At the optB86b-vdW level, trigonal ordered W1.5Mo1.5CrN4 (No. 156) shows a density of electronic states g(E) within roughly 0.4 eV on either side of the Fermi level of 0.519 states/eV per atom.

At the DFT (PBEsol) level, the (100) surface of W5Mo4 (C2/m) (4.7 Å film) shows a surface formation energy of 4.1 J/m2.

According to DFT (PBEsol), the point defect Al_Ge^× (site 5 of 5) in monoclinic AlGe7Zr4 (No. 5) (48-atom cell) (remark: doubtful: it relaxed to a cell whose proportions differ from the given one's by over 8%) has a density of electronic states g(E) within roughly 0.4 eV on either side of the Fermi level of 0.239 states/eV per atom.

According to PET-OMat-S (machine-learned potential), rhombohedral Cd3Cu6MgPdPt (No. 160) has a heat of formation of -0.2 eV atom⁻¹.